Computed values

Crystal, Case, Method, Result
P adsorbed on Al/Ir-terminated IrAl(110), "most favorable site, 2.0 P atoms nm⁻²", rev-vdW-DF2, P height above the topmost atoms of the clean surface 1.64 Å; distance from the phosphorus atom to its nearest iridium neighbor 2.30 Å; distance from the phosphorus atom to its nearest aluminum neighbor 2.80 Å; partial charge on P from Bader analysis -0.08 e
P in place of one N atom in the top plane of the N-terminated ε-TaN(10-11) surface, -, rev-vdW-DF2, P height above the topmost atoms of the clean surface 0.75 Å; P offset from the lattice site 0.75 Å; distance from the phosphorus atom to its nearest tantalum neighbor 2.42 Å; partial charge on P from Bader analysis -1.05 e; maximum atomic displacement d_max in the host 0.09 Å
P_Pt defect 1.0 Å beneath the Si-terminated (011) surface of PtSi, "cell edges b₀ < a₀ < c₀, P sits off the site in the optimized structure", rev-vdW-DF2, P height above the topmost atoms of the clean surface 0.60 Å; P offset from the lattice site 1.85 Å; distance from the phosphorus atom to its nearest silicon neighbor 2.30 Å; distance from the phosphorus atom to its nearest platinum neighbor 2.45 Å; partial charge on P from Bader analysis -0.65 e; maximum atomic displacement d_max in the host 1.18 Å
phosphorus substituting for a single silicon atom 3.5 Å beneath the nickel-terminated (100) surface of delta-Ni₂Si, unit cell with b < a < c, rev-vdW-DF2, P height above the topmost atoms of the clean surface -3.40 Å; P offset from the lattice site 0.14 Å; distance from the phosphorus atom to its nearest nickel neighbor 2.18 Å; partial charge on P from Bader analysis -0.23 e; maximum atomic displacement d_max in the host 0.17 Å